OH⁻ attack on a Si(OSiH3)F2-OSiH3 cluster representing SiO2 with Si–O bond rupture in aqueous medium, +6 explicit H2O, 1 M etchant, associative route, 2nd alternative to the lowest route found by ωB97M-V/SMD//B3LYP-D4 (remark: this method missed its lab check) -> Gibbs energy of activation at 25 °C taken as the largest increase from the reactants or any preceding minimum 71.4 kJ mol⁻¹